{"formula": "Cd3ZnSe2S2", "sg": "Pmm2", "xc": "DFT-LDA", "volume per atom [A^3/atom]": 24.4}
{"formula": "TiSiO4 (titanium orthosilicate)", "sg": "C2/m", "xc": "GGA-PBEsol", "volume per atom [A^3/atom]": 10.0}